DFT results

G₀W₀@r2SCAN run on Sc2Te3 (Fddd), start: r²SCAN finished: lowest direct QP gap from one-shot GW starting from r2SCAN = 1.16 eV, Eg,dir − Eg (G0W0 on r2SCAN) = 0.01 eV